First-principles data

Crystal, Symmetry, Functional, Result
tetragonal Y3HfCu2 intermetallic, P4/mmm, PET-OMat-S (machine-learned potential), polycrystalline shear modulus in the Voigt-Reuss-Hill approximation 33.22 GPa; E_VRH 85.54 GPa; elastic stiffness constant C11 104.8 GPa; elastic stiffness constant C12 45.58 GPa; elastic stiffness constant C13 50.57 GPa; elastic stiffness constant C33 100.5 GPa
monoclinic ordered In0.75Al0.25Sb0.5As0.5, C2, DFT-PBEsol, polycrystalline shear modulus in the Voigt-Reuss-Hill approximation 25.24 GPa; E_VRH 65.03 GPa; Hill-averaged Poisson ratio 0.288; Vickers hardness (empirical model) 3.811 GPa; longitudinal wave velocity of the polycrystalline aggregate 3.987 km/s; transverse elastic wave velocity in the polycrystal 2.174 km/s
tetragonal Pd5Pb7 intermetallic, I4mm, SevenNet-l3i5 (machine-learned potential), polycrystalline shear modulus in the Voigt-Reuss-Hill approximation 13.21 GPa; E_VRH 37.39 GPa; elastic stiffness constant C11 97.05 GPa; elastic stiffness constant C12 72.35 GPa; elastic stiffness constant C13 59.75 GPa; elastic stiffness constant C33 89.96 GPa
monoclinic rubidium thallium indium bromide (RbTl2InBr4), P2/m, PET-MAD-S 1.6 (machine-learned potential), polycrystalline shear modulus in the Voigt-Reuss-Hill approximation 5.96 GPa; E_VRH 16.04 GPa; Hill-averaged Poisson ratio 0.346; longitudinal wave velocity of the polycrystalline aggregate 2.234 km/s; transverse elastic wave velocity in the polycrystal 1.083 km/s; Debye temperature derived from elastic moduli 107.8 K
tetragonal Hf2RhCu3 intermetallic, P4mm, MACE-MPA-0 (machine-learned potential), polycrystalline shear modulus in the Voigt-Reuss-Hill approximation 52.63 GPa; E_VRH 139.3 GPa; elastic stiffness constant C11 164.5 GPa; elastic stiffness constant C12 128.1 GPa; elastic stiffness constant C13 89.99 GPa; elastic stiffness constant C33 239.7 GPa
monoclinic Na2ZnGeSeS3, Cm, DFT-PBEsol, polycrystalline shear modulus in the Voigt-Reuss-Hill approximation 14.33 GPa; E_VRH 38.35 GPa; Hill-averaged Poisson ratio 0.339; longitudinal wave velocity of the polycrystalline aggregate 4.145 km/s; transverse elastic wave velocity in the polycrystal 2.047 km/s
monoclinic Ge6S2Te3Se, Cm, DFT-PBEsol, polycrystalline shear modulus in the Voigt-Reuss-Hill approximation 30.00 GPa; E_VRH 73.28 GPa; Hill-averaged Poisson ratio 0.221; longitudinal wave velocity of the polycrystalline aggregate 3.834 km/s; transverse elastic wave velocity in the polycrystal 2.294 km/s
hexagonal LaY3 intermetallic, P-6m2, SevenNet-l3i5 (machine-learned potential), polycrystalline shear modulus in the Voigt-Reuss-Hill approximation 11.95 GPa; E_VRH 32.31 GPa; elastic stiffness constant C11 50.60 GPa; elastic stiffness constant C12 25.49 GPa; elastic stiffness constant C13 29.72 GPa; elastic stiffness constant C33 57.54 GPa
tetragonal LiAg2SbS4, I-4, SOGGA11, polycrystalline shear modulus in the Voigt-Reuss-Hill approximation 14.17 GPa; E_VRH 36.19 GPa; elastic stiffness constant C11 41.25 GPa; elastic stiffness constant C12 21.10 GPa; elastic stiffness constant C13 19.66 GPa
cubic TiRuRhIn intermetallic, F-43m, PET-MAD-S 1.6 (machine-learned potential), polycrystalline shear modulus in the Voigt-Reuss-Hill approximation 88.79 GPa; E_VRH 231.4 GPa; elastic stiffness constant C11 304.2 GPa; elastic stiffness constant C12 141.4 GPa; elastic stiffness constant C44 94.10 GPa; Hill-averaged Poisson ratio 0.303
monoclinic barium strontium calcium oxide (BaSr3Ca2O6), C2/m, DFT-PBEsol, polycrystalline shear modulus in the Voigt-Reuss-Hill approximation 56.77 GPa; E_VRH 141.6 GPa; highest Γ-point phonon frequency of the simulation cell 409.4 cm-1; Hill-averaged Poisson ratio 0.247; longitudinal wave velocity of the polycrystalline aggregate 5.899 km/s; transverse elastic wave velocity in the polycrystal 3.418 km/s
monoclinic Nb2W2CN3, Pm, SevenNet-l3i5 (machine-learned potential), polycrystalline shear modulus in the Voigt-Reuss-Hill approximation 125.1 GPa; E_VRH 332.4 GPa; Hill-averaged Poisson ratio 0.329; longitudinal wave velocity of the polycrystalline aggregate 6.491 km/s; transverse elastic wave velocity in the polycrystal 3.278 km/s; Debye temperature derived from elastic moduli 494.5 K
Be2SnSiP4, I-4, PET-OMat-S (machine-learned potential), polycrystalline shear modulus in the Voigt-Reuss-Hill approximation 57.77 GPa; E_VRH 140.2 GPa; elastic stiffness constant C11 139.1 GPa; elastic stiffness constant C12 51.20 GPa; elastic stiffness constant C13 53.75 GPa; elastic stiffness constant C33 137.1 GPa
BaSr3Hf4O12, P4/mmm, MACE-MPA-0 (machine-learned potential), polycrystalline shear modulus in the Voigt-Reuss-Hill approximation 98.19 GPa; E_VRH 245.2 GPa; elastic stiffness constant C11 324.4 GPa; elastic stiffness constant C12 82.82 GPa; elastic stiffness constant C13 81.32 GPa; elastic stiffness constant C33 323.1 GPa
monoclinic Nb2TaMo3 intermetallic, P2/m, SevenNet-0 (machine-learned potential), polycrystalline shear modulus in the Voigt-Reuss-Hill approximation 34.30 GPa; E_VRH 97.91 GPa; Hill-averaged Poisson ratio 0.427; longitudinal wave velocity of the polycrystalline aggregate 5.036 km/s; transverse elastic wave velocity in the polycrystal 1.793 km/s; Debye temperature derived from elastic moduli 236.0 K
monoclinic CuAl5 intermetallic, C2/m, PET-OMAD-S (machine-learned potential), polycrystalline shear modulus in the Voigt-Reuss-Hill approximation 33.05 GPa; E_VRH 88.68 GPa; Hill-averaged Poisson ratio 0.342; longitudinal wave velocity of the polycrystalline aggregate 6.169 km/s; transverse elastic wave velocity in the polycrystal 3.024 km/s; Debye temperature derived from elastic moduli 408.2 K